Calculated properties

Si(100)-2×1 fully terminated by H–Si–Si–H dimers, reaction Si-H* + Si2H6 → Si-SiH3* + SiH4 (ligand exchange on a hydrogen-ended surface), 1.18 nm² cell
functional: transition-state theory on HSE06-D3(BJ)//r2SCAN+rVV10 with a CCSD(T) cluster correction
remark: not checked against measurements
log10 reaction rate (s⁻¹ per free site, from the gas, 1 Torr, 100 °C): -27.2
log10 reaction rate (s⁻¹ per free site, from the gas, 1 Torr, 200 °C): -21.0
log10 reaction rate (s⁻¹ per free site, from the gas, 1 Torr, 300 °C): -16.9
log10 reaction rate (s⁻¹ per free site, from the gas, 1 Torr, 400 °C): -14.1
log10(k$_f$/s⁻¹) at 100 °C starting from the adsorbed pre-reaction complex: -22.3
log10(k$_f$/s⁻¹) at 200 °C starting from the adsorbed pre-reaction complex: -14.9

amorphous SiO$_2$ bearing 1.4 free OH groups per nm², ligand transfer O* + SF4 → O-SF3* + F*, which hands F to a top Si atom (originally bonded to 4 O), 1.45 nm² cell
functional: transition-state theory on ωB97M-V//r2SCAN+rVV10
remark: not checked against measurements; one patch of a glass that a learned potential made; the site is in a strained three-membered ring; the surface is metastable, as it has a lower form
log10 of the rate per empty site in s⁻¹ for gas-phase reactant at 1 Torr crossing the barrier at 150 °C: -1.0
log10 of the rate per empty site in s⁻¹ for gas-phase reactant at 1 Torr crossing the barrier at 250 °C: -0.8
log10 of the rate per empty site in s⁻¹ for gas-phase reactant at 1 Torr crossing the barrier at 350 °C: -0.6
log10 of the rate coefficient in s⁻¹ for crossing the activation barrier from the adsorbed state, 150 °C: 5.0
log10 of the rate coefficient in s⁻¹ for crossing the activation barrier from the adsorbed state, 250 °C: 6.2
log10 of the rate coefficient in s⁻¹ for crossing the activation barrier from the adsorbed state, 350 °C: 7.0